Computed values

PET-MAD-S 1.6 (machine-learned potential) predicts that ZrV₄Mo in F-43m has a cell volume per atom of 15.1 Å3/atom.
DFT-PBEsol predicts that NaBaTa2O6 in P4/mmm has a formation energy per atom of -2.86 eV per atom.
DFT-PBEsol gives NbAu₃ in P4/mmm an average DOS within approximately ±0.2 eV of the Fermi level of 0.555 states/eV per atom, a mean magnitude of the group velocity on the Fermi surface of 6.176 10⁵ m/s, a Hill shear modulus of 48.24 GPa, a Young's modulus E in the Hill approximation of 133.1 GPa, a second-order elastic constant C11 of 235.9 GPa and a second-order elastic constant C12 of 146.1 GPa.
CHGNet 0.3.0 (machine-learned potential) predicts that AgPd in P4/nmm (SL with (m, n) = (2, 2)) has a cell volume per atom of 16.6 Å3/atom.
DFT-PBEsol gives Ba3P2O2Se6 in P-3m1 (+1.5% biaxial strain in the (0001) plane) a total energy per atom referenced to zero strain of 1.862 meV per atom and a mean biaxial stress (tension positive) of 0.715 GPa.
PET-MAD-S 1.6 (machine-learned potential) predicts that Hf4Pd in I4/mmm has a Hill shear modulus of 40.86 GPa, a Young's modulus E in the Hill approximation of 107.2 GPa, a second-order elastic constant C11 of 160.4 GPa, a second-order elastic constant C12 of 64.87 GPa, a second-order elastic constant C13 of 82.41 GPa and a second-order elastic constant C33 of 97.20 GPa.
DFT-HSE06 predicts that Ba₂SrCaSe₄ in Cmmm has a calculated density of 4.539 g/cm³, a mean NN distance of 3.174 angstrom, an a-axis lattice constant of 9.060 angstrom, a unit-cell parameter b of 12.80 angstrom, a cell length c of 4.531 angstrom and an average nearest-neighbor distance around Ba (CN = 6) of 3.203 angstrom.
r2SCAN+SOC predicts that HfPdNiAl in P6₃mc has an average DOS within approximately ±0.2 eV of the Fermi level of 0.554 states/eV per atom.
DFT-r2SCAN predicts that MgNiAl₂ in Cmcm has a Debye temperature derived from elastic moduli of 484.9 K.
DFT-r2SCAN predicts that Cd6HfO8 in Fm-3m has a cell volume per atom of 13.8 Å3/atom.
DFT-PBEsol gives Pt9Al2In in P-3m1 a lowest optical-branch frequency at the BZ center (negative for an imaginary mode) of 38.09 cm^-1.
DFT-r2SCAN predicts that ZrIrAgIn in F-43m has a formation energy per atom of -0.43 eV per atom.
OFR2 predicts that RbMoTeO₆ in P312 (uniaxial strain ε = +1% along [0001]) has an average DOS within approximately ±0.2 eV of the Fermi level of 0.197 states/eV per atom.
DFT-r2SCAN predicts that KCuH₂ in C2/m (uniaxial strain ε = +3% along [001]) has a cell volume per atom of 16.1 Å3/atom.
r2SCAN-L gives Mg₂RuIn in Imm2 a cell volume per atom of 17.6 Å3/atom.
DFT-PBEsol gives KBaSb in P63/mmc a calculated density of 4.408 g/cm³, a mean NN distance of 3.451 angstrom, an a-axis lattice constant of 5.638 angstrom, a cell length c of 8.160 angstrom and an average distance from the K site to its 3 nearest neighbors of 3.255 angstrom.